formula, space group, case, functional, result, experimental value
HgF2, Fm-3m, -, PBE, a 5.651 Å; mass density 8.782 g/cm^3; mean nearest-neighbor separation 2.447 Å, a = 5.551 Å (fluorite or antifluorite)
Al2GaAs3, I-4m2, +3% biaxial strain in the (110) plane, LDA, a 3.988 Å; c-axis lattice parameter 17.39 Å; mass density 4.193 g/cm^3; mean nearest-neighbor separation 2.463 Å; min. Al–1NN distance 2.462 Å; largest Al–ligand distance in the first coordination shell 2.466 Å, -
Ta₃NbRu₄, I4/mmm, uniaxial strain ε = +3.6% along [001], PBE, a 4.282 Å; c-axis lattice parameter 14.17 Å; mass density 13.29 g/cm^3; mean nearest-neighbor separation 2.741 Å; min. Ru–1NN distance 2.702 Å; largest Ru–ligand distance in the first coordination shell 3.306 Å, -
titanium mononitride, -, -, LDA, a 4.176 Å; mass density 5.641 g/cm^3; mean nearest-neighbor separation 2.088 Å; min. Ti–1NN distance 2.088 Å; largest Ti–ligand distance in the first coordination shell 2.088 Å, "a = 4.246 Å (fcc), density = 5.4 g/cm³ (cubic, 293 K)"
In₂Ga₂SSe₃, P3m1, -, PBE+D3(BJ), a 3.859 Å; c-axis lattice parameter 16.16 Å; mass density 5.083 g/cm^3; mean nearest-neighbor separation 2.540 Å, -
MnAl₁₂Pb₁₆, Cm, -, PBE, a 11.70 Å; lattice parameter b 14.66 Å; c-axis lattice parameter 9.689 Å; conventional unit cell angle β 114.1 degrees, -
CeTi₂Ga₂Sb, P4mm, at p = 1 GPa, PBE, a 4.072 Å; c-axis lattice parameter 7.708 Å; mass density 6.458 g/cm^3; mean nearest-neighbor separation 2.777 Å; min. Sb–1NN distance 2.917 Å; largest Sb–ligand distance in the first coordination shell 3.098 Å, -
B1 carborundum, -, -, PBE, a 4.057 Å; mass density 3.988 g/cm^3; mean nearest-neighbor separation 2.029 Å, "SiC (6H, P63mc): density = 3.21 g/cm³ (calculated from cell, X-ray)"